Simulation summary

SiH4 adsorbed on bare RuAl(110), coverage 1.00 per nm², reacted: split into SiH2 (on Ru) and 2 × H (on Ru), 2 Si-H bonds opened; RPBE (remark: the same calculation in r2SCAN+rVV10 missed its lab check); adsorption energy of the reacted state relative to the gas-phase molecule (negative if exothermic): -2.26 eV
InMe3 adsorbed on Ge(100)-(2×1), with one H on each dimer atom, coverage 0.78 per nm², reacted: split into InC2H6 (on Ge) and CH3 (on Ge), 1 In-C bond opened; ωB97M-V//r²SCAN+rVV10 (remark: not checked against measurements; other products may be lower); adsorption energy of the reacted state relative to the gas-phase molecule (negative if exothermic): -0.93 eV